Simulation summary

GeCl₂ adsorbed on the α-cristobalite SiO₂ (101) surface (4.9 single silanols nm⁻²) (coverage 0.61 per nm², intact) was studied in r2SCAN+rVV10 (remark: this method missed its lab check), where its adsorption energy, defined as E(adsorbate/surface) − E(surface) − E(free adsorbate) equals -0.94 eV.
Within HSE06 on r2SCAN geometries, an O atom (neighbours Ga at 1.82 Å (which has 4 O), In at 2.21 Å (4 O), In at 2.24 Å (6 O); 4.9 Å from the defect) at an O vacancy holding one H (charge 0; as H on metal; the missing O was bonded to 1 In and 2 Ga; nearest metals Ga at 1.9 Å, Ga at 1.9 Å, Zn at 3.0 Å, Ga at 3.1 Å and Ga at 3.2 Å) in amorphous oxide with a metal composition of In:Ga:Zn = 1:2:1 (remark: not checked against measurements; a learned potential made the glass; this form is never the stable one in HSE06) is found to have a ¹⁷O isotropic hfcc of -63.7 MHz, an oxygen-17 principal hyperfine parameter A of smallest magnitude of -53.9 MHz, an intermediate-magnitude principal value of the ¹⁷O hyperfine tensor of -54.1 MHz and a largest-magnitude ¹⁷O A-tensor principal component of -83.2 MHz.
gaseous SbCl2 (name: antimony dichloride) was studied in binary-encounter-Bethe (BEB) theory on Hartree-Fock orbitals with an ωB97M-V threshold (remark: not checked against measurements), where its maximum total electron-impact ionization cross section equals 10.6 Å² and its electron energy at the peak of the ionisation cross section equals 63 eV.
Within PBE0-D3(BJ), gaseous GaMe(NH2)2 (remark: a structure keeps a stray imaginary mode) is found to have an electric dipole moment of 0.26 D, a HOMO energy level of -6.63 eV, a calculated energy difference between the LUMO and the HOMO of 6.16 eV, a ZPE of 225.3 kJ/mol, a standard molar entropy at 298 K of 371 J/(mol K) and a strongest IR band position (harmonic) of 705 1/cm.